Calculated properties

a-SiO$_2$ with a surface OH coverage of 4.1 per nm², reaction C4H7O2* + H* → C3H8 + CO2* at a full inhibitor layer of butanoic acid (bound by nPrCOOH + OH* → C4H7O2* + H2O; 3.4 per nm²), in-plane cell area 1.45 nm²
functional: r2SCAN+rVV10
remark: one patch of a glass that a learned potential made; the slab has a lower form
H–C separation at the saddle point for the bond that forms: 1.23 Å
C-C separation in the transition state, bond broken in the reaction: 2.04 Å
d$_{TS}$(O–H) of the bond cleaved in the reaction: 1.52 Å
lower bound on the imaginary frequency of the transition state: 646 1/cm

Si(100) (2×1) reconstructed surface with every dimer atom capped by one H, reaction Si-H* + Mo(MeCp)(CO)2(NO) → Si-Mo(CO)2(NO)* + MeCpH (Mo(MeCp)(CO)2(NO) = dicarbonyl(methylcyclopentadienyl)(nitrosyl)molybdenum), in-plane cell area 1.18 nm²
functional: r2SCAN+rVV10
H–C separation at the saddle point for the bond that forms: 1.46 Å
Mo–Si separation at the saddle point for the bond that forms: 2.73 Å
d$_{TS}$(Si–H) of the bond cleaved in the reaction: 1.93 Å
lower bound on the imaginary frequency of the transition state: 1048 1/cm